Calculated properties

Formula	Symmetry	System	Method	Remark	Result
CaSc4Pd5	P4/mmm	(110) surface, 9.4 Å film	LDA	-	density of states within about 0.2 eV of the Fermi level 0.640 states/eV per atom
CrPd4	I4/m	-	r²SCAN	not the ground state	energy of formation -0.1 eV per atom
Mg5Pd4In4	I4/m	-	GGA-PBEsol	-	volume 19 Å³ per atom
PtNi5Al6	P4/mmm	neutral Ni-on-Pt antisite, 48-atom cell	HLE17	-	density of states within about 0.4 eV of the Fermi level 0.341 states/eV per atom
CsCdBiBr6	P312	Hg substitutional on Cd (Hg(Cd)), 1 in 6	r²SCAN	-	lattice constant a 7.322 Å; lattice constant c 8.154 Å; mean distance from the doped site to its 6 nearest neighbours 2.833 Å; change in volume per atom 0.206 %
NaAgN2O4	Fdd2	neutral N vacancy (V(N)) (site 2 of 2), 32-atom cell, from the pure elements	r²SCAN	-	defect formation energy 1.3 eV
CaMgLaAg	P4mm	Cd substitutional on Mg (Cd(Mg)), 1 in 8	GGA-PBEsol	-	density of states within about 0.4 eV of the Fermi level 0.848 states/eV per atom
Cr4Ru	-	slab cut parallel to the (100) plane, about 10 Å thick ({210} on the underlying cubic axes), with Mn for the outermost Cr	r²SCAN	doubtful	net moment 0.2 μB per atom
Pt4Ag	R-3m	(0001) face, 11.6 Å film	optPBE-vdW	-	work function 6.0 eV
RuCo2Ni2Al5	Cm	-	HISS	-	net moment 0.2 μB per atom
Ta3WMo8	Immm	-	PET-OMat-S (machine-learned potential)	-	shear modulus (Hill average) 104.1 GPa; Young's modulus (Hill average) 273.3 GPa; Poisson's ratio (Hill average) 0.313; longitudinal speed of sound in a polycrystal 5.499 km/s; transverse speed of sound in a polycrystal 2.868 km/s; elastic Debye temperature 376.5 K
Zr4CuSe4S4	F-43m	-	HSE	-	calculated band gap 0.0 eV